Calculated properties

We ran r2SCAN+rVV10 on an unsupported 6-cation-layer ZrO2 (001) slab cleaved from the centrosymmetric orthorhombic Pbcn phase (2 adsorbed H2O per face per 28 Å² surface unit cell, indices based on a 5.0 × 5.6 × 5.2 Å unit cell) (remark: not checked against measurements; the Pbcn crystal isn't quite a minimum; it may have no barrier to the lower form; only metastable) and found that its relative change in interlayer spacing from the bulk value for cation layers 1 and 2 (layer 1 at the surface, mean of the two faces) is -0.5 %, its relative change in interlayer spacing from the bulk value for cation layers 2 and 3 (layer 1 at the surface, mean of the two faces) is 0.5 % and its relative change in interlayer spacing from the bulk value for cation layers 3 and 4 (layer 1 at the surface, mean of the two faces) is -0.3 %.
We ran PBEsol ΔSCF on r2SCAN+rVV10 geometries on a surface O atom (bonded to 3 Hf, and to Zn of the adsorbate; 1.6 Å below the adsorbate-free surface's top heavy atom) beside intact adsorbed ZnEt2 on hydroxylated monoclinic HfO2(-111) surface (2.3 terminal OH/nm², 2.3 bridging OH/nm²) (surface concentration Γ = 0.76 nm⁻²) (remark: its lab check passed, but had no case like this) and found that its O 1s core-level binding energy (CLBE, from the surface's pre-adsorption vacuum level, aligned to one measured peak) is 535.10 eV and its O 1s core-level shift with respect to the substrate line is -0.25 eV.
We ran scalar-relativistic r2SCAN on an isolated pair of neutral Zr and Os atoms (lowest electronic state found, head-on collision, by centre-of-mass energy) (remark: not checked against measurements; r2SCAN's free Zr atom has a configuration that isn't the lowest in CCSD(T); lacks spin-orbit coupling, which matters here) and found that its turning-point distance for a collision energy of 1 eV is 1.637 Å, its turning-point distance for a collision energy of 3 eV is 1.599 Å, its turning-point distance for a collision energy of 10 eV is 1.507 Å, its turning-point distance for a collision energy of 30 eV is 1.364 Å and its turning-point distance for a collision energy of 100 eV is 1.153 Å.
We ran r2SCAN on N on O's site in amorphous In-Ga oxide (In:Ga = 1:5) (at an O site originally bonded to Ga at 1.85 Å, Ga at 1.90 Å, Ga at 1.91 Å) (remark: a learned potential made the glass; not checked against measurements, and a related check on crystals missed; the RPA puts such levels lower in energy; one site in one model) and found that its trap depth Ec − Et (+/-) is 1.36 eV.
We ran harmonic transition-state theory on rev-vdW-DF2 on the reaction Ti(N(CH3)2)2* → Ti(N(CH3)2)* + N(CH3)2* on Al-terminated γ-TiAl(110) (remark: this method missed its lab check on barriers) and found that its decadic logarithm of the forward rate coefficient in s⁻¹ at 200 °C is 0.6, its decadic logarithm of the forward rate coefficient in s⁻¹ at 300 °C is 2.7, its decadic logarithm of the forward rate coefficient in s⁻¹ at 400 °C is 4.1 and its log10 of the reverse reaction rate per site in s⁻¹ at unit coverages and 300 °C is 9.5.
When B at the Ir(111)/TaN(0001) coincidence interface with Ta-terminated WC-type TaN (areal solute density 1/1.02 nm⁻², commensurate 16:13 surface cells, θ = 13.9°, ε(TaN) = 2.7%, 2.7%) is calculated with PBEsol (remark: the same calculation in r2SCAN missed its lab check; an idealized interface, with no sites tried inside the TaN; the conductor would break within itself first), the free-surface minus interface segregation energy per solute atom (Rice-Wang, negative = embrittling), with the solute on the TaN fracture surface is 0.04 eV.
We ran r2SCAN on brittle cleavage along a (111) sheet of As solutes occupying Al lattice sites in Al (space group Fm-3m, #225) (arsenic sheet concentration 3.63/nm², equivalent to 1 in every 4 primitive planar cells, neutral supercell, split at an interlayer distance of 2.30 Å) (remark: not checked against measurements) and found that its relaxed cleavage energy (sum over both faces) is 1.37 J m-2.
We ran r2SCAN-D4//ωB97X-D3(BJ) on the gas-phase dissociative electron attachment e⁻ + In(allyl)Me → InMe⁻ + allyl (remark: not checked against measurements) and found that its thermodynamic threshold energy at 0 K is 0.21 eV.
When Si-Si cleavage by aqueous HF/HCl in silicon modeled as the Si(SiH3)F2-SiH3 cluster (reactants plus 3 explicit H2O, preformed etchant complex conc. 1 M, associative mechanism) is calculated with LC-ωPBE-D3(BJ)/SMD//B3LYP-D4 (remark: this method missed its lab check), the free energy of activation ΔG_act (25 °C, max. rise from reactants or any prior minimum) is 123.1 kJ/mol and the log10 of the pseudo-first-order Eyring rate constant per bond in s⁻¹ at 25 °C and 1 mol/L preassociated etchant is -8.8.
We ran harmonic transition-state theory on RPBE//rev-vdW-DF2 on the reaction RuH(PF2)2* → Ru(PF2)2* + H* on Ru(0001) (remark: no saddle, as the path falls straight to the products) and found that its decadic logarithm of the forward rate coefficient in s⁻¹ at 200 °C is 13.0, its decadic logarithm of the forward rate coefficient in s⁻¹ at 300 °C is 13.0, its decadic logarithm of the forward rate coefficient in s⁻¹ at 400 °C is 12.9 and its log10 of the reverse reaction rate per site in s⁻¹ at unit coverages and 300 °C is 11.5.
We ran ωB97M-V with measured sublimation enthalpies on the reaction MoH2Cp2(g) + 10 H2O2(g) → Mo(s) + 10 CO2(g) + 16 H2(g) (remark: this method missed its lab check) and found that its ΔrH(298 K) is -29.01 eV.
We ran ωB97X-D3(BJ) on gaseous AlH3(OH2) (name: aquatrihydridoaluminium) and found that its zero-point energy is 1.231 eV, its lowest harmonic wavenumber ν̃_min is 84 1/cm and its highest ν_harm is 3909 1/cm.
When the band of the antisymmetric N-H stretch of weakly hydrogen-bonded NH2 bonded to Al (6 modes per cell) on AlN(0001), with NH2 on three in four of the top Al atoms and NH3 on the rest (1.0 nm² cell) is calculated with PBEsol (remark: the slab has an unscreened polarization field), the mean bond length ⟨r⟩ of the stretching bonds is 1.024 Å.
When the etch step (*Si)GeHCl2 + HF(g) → *SiH + GeHCl2F(g) (HF breaking the last Ge-Si back bond) on Si(111) with a monolayer of H (one on each outermost Si atom) (1.15 nm² surface cell) is calculated with transition-state theory on HSE06-D3(BJ)//r2SCAN+rVV10 (remark: r2SCAN+rVV10 missed its lab check on barriers), the log₁₀ of the barrier-crossing rate (s⁻¹ per free site) from the gas phase at 25 °C and 1 Torr is -29.2, the log₁₀ of the barrier-crossing rate (s⁻¹ per free site) from the gas phase at 250 °C and 1 Torr is -15.5, the log₁₀ of the barrier-crossing rate (s⁻¹ per free site) from the gas phase at 600 °C and 1 Torr is -8.1, the log10 k (k in s⁻¹, reaction from the adsorbed state, 25 °C) is -23.8 and the log10 k (k in s⁻¹, reaction from the adsorbed state, 250 °C) is -8.6.
When the reaction SiCl2I2* → SiClI2* + Cl* on Ru/Si-terminated CsCl-type RuSi(110) is calculated with RPBE//rev-vdW-DF2 (remark: the path may rise further; it probably has a faster way to split; only an estimate, as no saddle converged; further bonds break past the saddle), the energy of the activated complex relative to the reactant in the gas phase is 0.34 eV.
We ran HSE06 on Mg-doped tetragonal (P42/nmc) ZrO2 with Mg on 3.12% of cation sites and compensating vacancies on 1.56% of O sites (cell and ions relaxed to zero stress, single Zr31MgO63 SQS cell) (remark: not checked against measurements) and found that its shortest lattice parameter of the pseudocubic cell is 5.075 Å, its pseudocubic lattice parameter bpc, with apc ≤ bpc ≤ cpc is 5.075 Å and its length of the longest pseudocubic cell edge is 5.185 Å.
We ran PBEsol on HSE06 geometries on a defect pair of a N dopant on an O site and an O vacancy defect (N_O–Vac_O) in zincite (ZnO) (charge +2, spin 1/2, about Cs symmetry, nucleus: Zn with 1 N at 1.88 Å and 2 O at 1.89 Å, 1.88 Å from the atom with the most spin) and found that its CQ(⁶⁷Zn) is 64.8 MHz and its atomic spin population (Voronoi partitioning) is 0.023 electrons.
We ran transition-state theory on optB88-vdW//r2SCAN+rVV10 on the reaction O-H* + SiMe3(NMe2) → O-SiMe3* + HNMe2 (SiMe3(NMe2) = (dimethylamino)trimethylsilane) on a-MoO3 with 4.1 OH/nm² (Mo native oxide model) (in-plane cell area 1.46 nm², pressure of the gas 10 Pa) (remark: r2SCAN+rVV10 missed its lab check on sticking probabilities; a lower, reacted state exists; an electron probably moves on adsorption; from a constrained structure, not a true saddle; one patch of a glass that a learned potential made; the adsorbed molecule is an ion; with estimated vibrations) and found that its Arrhenius activation energy at 250 °C, relative to the adsorbed state is 0.45 eV and its decadic logarithm of the rate coefficient in s⁻¹ for reaction out of the adsorbed state at 250 °C is 6.3.
When the gas-phase electron-impact dissociative ionization ReOF + e⁻ → O⁺ + ReF + 2e⁻ is calculated with PBE0-D3(BJ)//ωB97X-D3(BJ) (remark: not checked against measurements; a ground state's spin is unsure), the thermodynamic threshold energy at 0 K is 20.45 eV.
We ran ωB97M-V//PBE0-D3(BJ) on the gas-phase reaction Ru(CO)4(OH2) → Ru(CO)3(OH2) + CO (remark: this method missed its lab check) and found that its bond dissociation enthalpy at 298 K is 98.0 kJ/mol, its Gibbs free energy change of the reaction at 298 K and 1 bar is 54 kJ/mol, its Gibbs free energy change of the reaction at 500 K and 1 bar is 23 kJ/mol and its Gibbs free energy change of the reaction at 700 K and 1 bar is -8 kJ/mol.
When an O atom (neighbours Zn at 1.93 Å (which has 4 O), Zn at 2.02 Å (4 O), Zn at 2.05 Å (4 O), In at 2.26 Å (5 O); 3.93 Å from the defect) at an O vacancy holding one H (charge -1; as H on metal; the missing O was bonded to 3 In and 1 Ga; nearest metals Ga at 1.6 Å, In at 2.2 Å, In at 2.4 Å, In at 2.5 Å and Ga at 3.4 Å) in amorphous In-Ga-Zn oxide (In:Ga:Zn = 2:1:2) is calculated with r2SCAN (remark: not checked against measurements; a learned potential made the glass; the structure isn't a minimum in HSE06; it may ionize in a larger cell; metals trap two of the electrons, and in HSE06 such forms are almost never as stable as charge +1; without the cell's charged background, about 0.2 eV higher per unit of positive charge; with the core hole its sign may differ), the initial-state contribution to the O 1s binding energy shift from the average over O atoms in the defect-free film is -0.56 eV and the O 1s BE shift (initial state only, same atom, defective minus pristine) is -0.46 eV.
When the reaction Ru(EtCp)* + H2 → RuH(EtCp)* + H* (with that H on an atom that held the fragment) on amorphous Al2O3 slab with a surface OH density of 7.2 nm⁻² after a single ligand exchange between Ru(EtCp)2 and O-H* giving O-Ru(EtCp)* and HEtCp (1.11 nm² supercell) is calculated with optB88-vdW//r2SCAN+rVV10 (remark: not checked against measurements; one patch of a glass that a learned potential made; the adsorbed molecule has a nearly broken bond; the slab has a lower form), the activation barrier relative to the adsorbed state is 0.80 eV.
We ran r2SCAN on an In atom (bonded to 5 O; 3.94 Å from the defect) at an O vacancy holding one H (charge +1; as H on metal; the missing O was bonded to 3 In; nearest metals In at 1.6 Å, In at 2.2 Å, In at 2.4 Å, In at 3.1 Å and In at 3.8 Å) in In2O3 with an amorphous structure (remark: such values missed their lab check, which had only other elements; a learned potential made the glass; includes a lasting rearrangement of the glass) and found that its quadrupole coupling constant C_Q of ¹¹⁵In is 275 MHz and its quadrupole asymmetry parameter η is 0.63.
When interstitial O next to interstitial O in beta-Si3N4 (space group P63/m) (charge -1, spin 1/2, about C1 symmetry, nucleus: O with 2 Si at 1.64 to 1.69 Å, part of the defect, 2.24 Å from the atom with the most spin) is calculated with HSE06, the oxygen-17 hyperfine interaction tensor eigenvalue closest to zero is -16.7 MHz, the oxygen-17 hyperfine interaction tensor eigenvalue with the middle absolute value is -17.0 MHz, the largest-magnitude principal value of the ¹⁷O hyperfine tensor is -62.3 MHz and the core-polarization contribution to the ¹⁷O isotropic hyperfine coupling constant is 12.0 MHz.